Calculated properties

## gaseous LaCp, name: (cyclopentadienyl)lanthanum
CCSD(T)//ωB97X-D3(BJ) results
remark: not checked against measurements; a ground state's spin is unsure; not a one-electron transition, so may not be a spectrum's first strong band
vertical ionization energy: 4.96 eV

## gaseous InCl3(PH3), name: trichloro(phosphine)indium
r2SCAN-D4//ωB97X-D3(BJ) results
remark: not checked against measurements
vertical ionization energy: 10.16 eV
vertical electron affinity: 0.52 eV
adiabatic electron affinity (the anion is in loosely held pieces): 1.95 eV
anion vertical detachment energy (the anion is in loosely held pieces): 3.59 eV

## gaseous Zr(NH2)2(NMe2)2, name: diamidobis(dimethylamido)zirconium
ωB97M-V//ωB97X-D3(BJ) results
remark: not checked against measurements
vertical ionization energy: 7.81 eV
adiabatic ionization energy: 6.97 eV

## gaseous TiCpF, name: (cyclopentadienyl)fluorotitanium
r2SCAN-D4//ωB97X-D3(BJ) results
remark: not checked against measurements
vertical ionization energy: 6.55 eV
adiabatic ionization energy: 6.42 eV
vertical electron affinity: 0.52 eV

## gaseous GeH2(iPr), name: dihydrido(isopropyl)germanium
r2SCAN-D4//ωB97X-D3(BJ) results
remark: not checked against measurements
vertical ionization energy: 8.01 eV
adiabatic ionization energy: 7.13 eV
vertical electron affinity: 0.81 eV
adiabatic electron affinity: 1.46 eV
anion vertical detachment energy: 1.91 eV

## gaseous VOF, name: fluorooxovanadium
PBE0-D3(BJ)//ωB97X-D3(BJ) results
remark: not checked against measurements
vertical ionization energy: 9.51 eV
adiabatic ionization energy: 8.85 eV
vertical electron affinity: 1.56 eV
adiabatic electron affinity: 1.65 eV
anion vertical detachment energy: 1.75 eV

## gaseous GaCl3(AsH3), name: (arsine)trichlorogallium
ωB97M-V//ωB97X-D3(BJ) results
remark: not checked against measurements
vertical ionization energy: 10.84 eV
vertical electron affinity: 0.11 eV
adiabatic electron affinity (the anion is in loosely held pieces): 1.58 eV
anion vertical detachment energy (the anion is in loosely held pieces): 3.37 eV

## gaseous CoI2, name: cobalt diiodide
ωB97M-V//ωB97X-D3(BJ) results
remark: not checked against measurements
vertical ionization energy: 9.70 eV
adiabatic electron affinity: 2.92 eV

## gaseous InHEt2, name: diethylhydridoindium
r2SCAN-D4//ωB97X-D3(BJ) results
remark: not checked against measurements
vertical ionization energy: 8.23 eV
adiabatic ionization energy: 7.50 eV
adiabatic electron affinity: 0.49 eV
anion vertical detachment energy: 1.12 eV

## gaseous Ga(iPr), name: isopropylgallium
B2GP-PLYP-D3(BJ)//ωB97X-D3(BJ) results
vertical ionization energy: 7.31 eV

## gaseous RhCl(PF3), name: chloro(trifluorophosphine)rhodium
r2SCAN-D4//ωB97X-D3(BJ) results
remark: not checked against measurements; a ground state's spin is unsure
vertical ionization energy: 9.54 eV
adiabatic ionization energy: 8.65 eV
vertical electron affinity: 2.59 eV
adiabatic electron affinity: 2.98 eV

## gaseous BH2(NMe2), name: (dimethylamino)borane
CCSD(T)//ωB97X-D3(BJ) results
vertical ionization energy: 9.75 eV

## gaseous AlMe3(PMe3), name: trimethyl(trimethylphosphine)aluminium
ωB97M-V//ωB97X-D3(BJ) results
remark: not checked against measurements
vertical ionization energy: 8.77 eV
adiabatic ionization energy: 7.73 eV

## gaseous Rh(Me-amd), name: (N,N'-dimethylacetamidinato)rhodium
r2SCAN-D4//ωB97X-D3(BJ) results
remark: not checked against measurements; a ground state's spin is unsure
vertical ionization energy: 6.23 eV
adiabatic ionization energy: 6.04 eV
adiabatic electron affinity: 0.51 eV
anion vertical detachment energy: 0.71 eV

## gaseous Si(CH2tBu)Cl3, name: trichloro(neopentyl)silane
PBE0-D3(BJ)//ωB97X-D3(BJ) results
remark: not checked against measurements
vertical ionization energy: 10.28 eV
adiabatic ionization energy: 9.57 eV
anion vertical detachment energy: 2.54 eV

## gaseous TaHF, name: fluorohydridotantalum
r2SCAN-D4//ωB97X-D3(BJ) results
remark: not checked against measurements; a ground state's spin is unsure
vertical ionization energy: 7.91 eV
adiabatic ionization energy: 7.56 eV
vertical electron affinity: 0.88 eV
adiabatic electron affinity: 0.87 eV

## gaseous Ti(OtBu), name: (tert-butoxo)titanium
PBE0-D3(BJ)//ωB97X-D3(BJ) results
remark: not checked against measurements; a ground state's spin is unsure
vertical ionization energy: 5.78 eV
adiabatic ionization energy (the cation is rearranged): 5.87 eV
vertical electron affinity: 0.63 eV
adiabatic electron affinity: 0.81 eV

## gaseous SiCl2(NMe2)2, name: dichlorobis(dimethylamino)silane
B2GP-PLYP-D3(BJ)//ωB97X-D3(BJ) results
remark: not checked against measurements
vertical ionization energy: 8.79 eV
adiabatic ionization energy: 7.94 eV

## gaseous SeH(OMe), name: hydrido(methoxo)selenium
B2GP-PLYP-D3(BJ)//ωB97X-D3(BJ) results
remark: not checked against measurements
vertical ionization energy: 9.18 eV
adiabatic ionization energy: 8.61 eV
adiabatic electron affinity: 0.53 eV
anion vertical detachment energy: 2.32 eV

## gaseous MoO2Cl2, name: dichlorodioxomolybdenum
ωB97M-V//ωB97X-D3(BJ) results
remark: not checked against measurements
vertical ionization energy: 12.05 eV
adiabatic ionization energy: 11.66 eV
vertical electron affinity: 2.10 eV
adiabatic electron affinity: 2.79 eV
anion vertical detachment energy: 3.31 eV

## gaseous SiBr2, name: dibromosilylene
B2GP-PLYP-D3(BJ)//ωB97X-D3(BJ) results
vertical ionization energy: 9.55 eV
adiabatic ionization energy: 9.14 eV

## gaseous TiCl2(OEt), name: dichloro(ethoxo)titanium
r2SCAN-D4//ωB97X-D3(BJ) results
remark: not checked against measurements
vertical ionization energy: 7.99 eV
adiabatic ionization energy: 7.74 eV
vertical electron affinity: 0.77 eV
adiabatic electron affinity: 1.13 eV
anion vertical detachment energy: 1.57 eV

## gaseous CuCp(NH3), name: ammine(cyclopentadienyl)copper
PBE0-D3(BJ)//ωB97X-D3(BJ) results
remark: not checked against measurements
vertical ionization energy: 6.72 eV
adiabatic ionization energy: 6.62 eV

## gaseous W(vinyl)F5, name: pentafluoro(vinyl)tungsten
ωB97M-V//ωB97X-D3(BJ) results
remark: not checked against measurements
vertical ionization energy: 10.97 eV
adiabatic ionization energy (the cation is rearranged): 9.24 eV
vertical electron affinity: 2.63 eV
adiabatic electron affinity: 3.11 eV
anion vertical detachment energy: 3.56 eV